First-principles data

DFT-PBEsol run on CdHgS2 (P3m1), neutral Hg vacancy (site 2 of 3), 36-atom cell, from the pure elements finished: formation energy = 2.59 eV